Calculated properties

CdO (R3m) was studied in AK13, where its median energy of optical transitions equals 5.881 eV.
KNiO6I (P312) (under uniaxial strain of +1.2% in the [0001] direction) was studied in GGA-PBEsol, where its median energy of optical transitions equals 3.403 eV, its strain-induced change in total energy equals 0.138 meV atom⁻¹ and its uniaxial stress σ (positive in tension) equals 0.614 GPa.